Calculated properties

Formula  Symmetry  Case  Functional  Result
tetragonal FeTe  P4/nmm  neutral Fe vacancy, 32-atom cell  r2SCAN+rVV10  DOS within ~0.4 eV of EF 0.539 states/eV per atom; near-EF spin polarization 4.75 %; maximum atom-resolved spin moment 2.856 μ_B
TaNbTe4  P-6m2  neutral Ta vacancy, 24-atom cell  DFT-LDA  DOS within ~0.4 eV of EF 0.625 states/eV per atom